Simulation summary

According to derived from the RPA on formation and cohesion (on r²SCAN's orbitals), CaB4 [P4/mbm] has an energy of formation of the compound per atom of calcium at the RPA level of -2.08 eV.